Crystal & Space group & Case & Theory & Result \\
\hline
Zr4Ni4LiAg & P4/mnc & - & PET-OMat-S (machine-learned potential) & Hill shear modulus 41.34 GPa; Hill-averaged Young's modulus 110.7 GPa; highest zone-center phonon frequency of the computed cell 365.4 cm-1; energy relative to the P4/m ordering -5.009 meV/atom; Hill-averaged Poisson ratio 0.338; longitudinal sound velocity v$_{l}$ (polycrystalline) 4.879 km s⁻¹ \\
UCoSn5 & P4/mmm & - & PET-OMat-S (machine-learned potential) & Hill shear modulus 22.92 GPa; Hill-averaged Young's modulus 61.70 GPa; elastic constant C$_{11}$ 91.98 GPa; elastic constant C$_{12}$ 65.52 GPa; elastic constant C$_{13}$ 45.01 GPa; elastic constant C$_{33}$ 105.5 GPa \\
Zr3NbAl2C2 & P-3m1 & P-3m1 order with 17% unlike pairs & MACE-MPA-0 (machine-learned potential) & Hill shear modulus 81.83 GPa; Hill-averaged Young's modulus 204.7 GPa; highest zone-center phonon frequency of the computed cell 495.2 cm-1; energy relative to the P3m1 ordering 0.051 meV/atom; Hill-averaged Poisson ratio 0.251; longitudinal sound velocity v$_{l}$ (polycrystalline) 6.653 km s⁻¹ \\
Mg$_{3}$ZnSe$_{2}$Te$_{2}$ & Pmm2 & - & DFT (PBEsol) & Hill shear modulus 15.12 GPa; Hill-averaged Young's modulus 40.71 GPa; Hill-averaged Poisson ratio 0.347; longitudinal sound velocity v$_{l}$ (polycrystalline) 3.999 km s⁻¹; isotropic aggregate V$_{S}$ 1.937 km s⁻¹ \\
Ce$_{4}$Pt$_{3}$Au & Pmm2 & - & PET-OMat-S (machine-learned potential) & Hill shear modulus 21.31 GPa; Hill-averaged Young's modulus 58.98 GPa; Hill-averaged Poisson ratio 0.384; longitudinal sound velocity v$_{l}$ (polycrystalline) 3.132 km s⁻¹; isotropic aggregate V$_{S}$ 1.360 km s⁻¹; Debye temperature from elastic constants 158.2 K \\
SrVF$_{6}$ & Fm$\bar{3}$m & - & PET-OMat-S (machine-learned potential) & Hill shear modulus 18.20 GPa; Hill-averaged Young's modulus 48.59 GPa; elastic constant C$_{11}$ 124.9 GPa; elastic constant C$_{12}$ 11.00 GPa; elastic constant C$_{44}$ 6.33 GPa; Hill-averaged Poisson ratio 0.335 \\
InGa$_{3}$As$_{3}$Sb & P3m1 & on the lattice of InGa3P3Sb & PET-MAD-S 1.6 (machine-learned potential) & Hill shear modulus 33.14 GPa; Hill-averaged Young's modulus 87.82 GPa; elastic constant C$_{11}$ 129.4 GPa; elastic constant C$_{12}$ 64.90 GPa; elastic constant C$_{13}$ 49.71 GPa; elastic constant C$_{33}$ 167.4 GPa \\
TiTa$_{4}$Re$_{5}$ & P4/mmm & on the lattice of TiTa4Mn5 & PET-OMat-S (machine-learned potential) & Hill shear modulus 193.6 GPa; Hill-averaged Young's modulus 510.4 GPa; elastic constant C$_{11}$ 731.2 GPa; elastic constant C$_{12}$ 333.2 GPa; elastic constant C$_{13}$ 333.7 GPa; elastic constant C$_{33}$ 739.6 GPa \\